Computed values

RPBE on rescaled r2SCAN geometries run on trigonal Al3Ni2 (P-3m1, no. 164), sulfur trapped by the aluminum vacancy, minimum-energy site among the crystallographically distinct Al positions (remark: not checked against measurements; the lowest interstitial has a host atom off its site, which may take a high barrier to reach; in the undisturbed crystal it would dissolve less, bind to vacancies more strongly and perhaps move faster; includes the vacancy's move to another kind of site) finished: log10 of the vacancies per host atom needed to trap half of the S (100 °C) = -32.9, log10 of the vacancies per host atom needed to trap half of the S (400 °C) = -18.5, log10 of the vacancies per host atom needed to trap half of the S (800 °C) = -11.8
PBEsol on rescaled r2SCAN geometries run on tetragonal Al3Nb (I4/mmm, no. 139), sulfur trapped by the aluminum vacancy, minimum-energy site among the crystallographically distinct Al positions (remark: not checked against measurements) finished: log10 of the vacancies per host atom needed to trap half of the S (100 °C) = -59.0, log10 of the vacancies per host atom needed to trap half of the S (400 °C) = -33.2, log10 of the vacancies per host atom needed to trap half of the S (800 °C) = -21.3
PBEsol on rescaled r2SCAN geometries run on tetragonal Al3Ti (I4/mmm, no. 139), sulfur trapped by the titanium vacancy (remark: not checked against measurements) finished: log10 of the vacancies per host atom needed to trap half of the S (100 °C) = -36.5, log10 of the vacancies per host atom needed to trap half of the S (400 °C) = -20.9, log10 of the vacancies per host atom needed to trap half of the S (800 °C) = -13.7
r2SCAN+rVV10 on rescaled r2SCAN geometries run on orthorhombic Mo2C (Pbcn, no. 60), sulfur trapped by the molybdenum vacancy (remark: not checked against measurements; the lowest interstitial has a host atom off its site, which may take a high barrier to reach; in the undisturbed crystal it would dissolve less, bind to vacancies more strongly and perhaps move faster) finished: log10 of the vacancies per host atom needed to trap half of the S (100 °C) = -40.7, log10 of the vacancies per host atom needed to trap half of the S (400 °C) = -22.7, log10 of the vacancies per host atom needed to trap half of the S (800 °C) = -14.3
r2SCAN+rVV10 on rescaled r2SCAN geometries run on Ru2Al3 (I4/mmm), S trapped at a vacancy of Al, the lowest of the inequivalent Al sites (remark: not checked against measurements) finished: log10 of the vacancies per host atom needed to trap half of the S (100 °C) = -66.1, log10 of the vacancies per host atom needed to trap half of the S (400 °C) = -37.0, log10 of the vacancies per host atom needed to trap half of the S (800 °C) = -23.5